crystal  space group  case  method  remark  result
GaLaO$_{3}$  Imma  under uniaxial strain of +1.5% in the [001] direction  PBE+D3  doubtful  hole effective mass (harmonic mean over directions) 1.526 m_0
MgGeN2  R-3m  -  GGA-PBE  -  hole effective mass (harmonic mean over directions) 0.701 m_0; shear modulus (VRH average) 144.6 GPa; VRH Young's modulus 340.7 GPa; elastic stiffness c11 414.6 GPa; elastic stiffness c12 97.57 GPa
B$_{4}$N$_{3}$P  Cm  +1.5% equibiaxial strain in (001), other strain components zero  r²SCAN  -  hole effective mass (harmonic mean over directions) 0.359 m_0; strain energy 6.977 meV per atom; mean biaxial stress (tension positive) 10.38 GPa
YSc2In2N5  Cmcm  -  r²SCAN  -  hole effective mass (harmonic mean over directions) 0.394 m_0; relative energy E$_{rel}$ (reference: I4mm ordering) -1.230 meV per atom
CdO$_{6}$Sn$_{2}$Zn  R3  -  PBE+D3(BJ)  -  hole effective mass (harmonic mean over directions) 2.707 m_0
Tl2Ge2Cl3Br3  P-4m2  -  GGA-PBEsol  doubtful: the gap is so narrow that the bands may be inverted  hole effective mass (harmonic mean over directions) 0.021 m_0
cristobalite-like GeSe$_{2}$  I$\bar{4}$2d  -2.4% strain along [100], no Poisson relaxation  LDA  -  hole effective mass (harmonic mean over directions) 0.359 m_0
Ga$_{2}$InN$_{3}$  P6$_{3}$mc  -1.5% equibiaxial strain in (0001), other strain components zero  GGA-PBE  -  hole effective mass (harmonic mean over directions) 0.267 m_0; strain energy 6.884 meV per atom; mean biaxial stress (tension positive) -5.640 GPa